{"formula": "Y3Ge2", "sg": "P4/mbm, tetragonal", "xc": "r2SCAN", "Curie temperature (Tc) [K]": 50, "MFA critical temperature T_c [K]": 65, "paramagnetic Curie–Weiss temperature [K]": 63, "width of the magnon spectrum [meV]": 245}
{"formula": "ScTiCu", "sg": "P4/nmm, tetragonal", "xc": "r2SCAN", "Curie temperature (Tc) [K]": 20, "MFA critical temperature T_c [K]": 28, "paramagnetic Curie–Weiss temperature [K]": 28, "width of the magnon spectrum [meV]": 90}